DFT results

| Compound | Space group | Method | Total magnetic moment per atom [Bohr magnetons per atom] |
|---|---|---|---|
| GeF2 | Pnma, no. 62 | r2SCAN+D4 | 0.0 |
| CoAc2Ge | R3m, no. 160 | r2SCAN+rVV10 | 0.2 |
| AlPt2La | P6_3/mmc, no. 194 | r²SCAN | 0.0 |
| Cu2BiO4 | I4_1/a, no. 88 | r2SCAN+U+rVV10 | 0.0 |
| Ga5Bi3O12 | Ia-3d, no. 230 | r²SCAN | 0.0 |
| Na2RhF6 | P-31m | r²SCAN | 0.0 |
| NaSrTeF | P4/nmm | r2SCAN+rVV10 | 0.0 |
| Cs10Mg7Zn3As10 | P-4m2 | r2SCAN+rVV10 | 0.0 |